transition-state theory on HSE06-D3(BJ)//r2SCAN+rVV10 predicts that the reaction Mo(NtBu)2(NMe2)* + H2 → MoH(NtBu)(NHtBu)(NMe2)* on amorphous SiO$_{2}$ surface with 4.1 OH groups per nm² after bis(tert-butylimido)bis(dimethylamido)molybdenum reacts with O-H* to form O-Mo(NtBu)2(NMe2)* and release dimethylamine (1.45 nm² cell, gas at 10 Pa) (remark: not checked against measurements; one patch of a glass that a learned potential made; the slab has a lower form; with estimated vibrations) has a log10 k$_{fwd}$ (k$_{fwd}$ in s⁻¹, adsorbed reactant) at 250 °C of -3.7.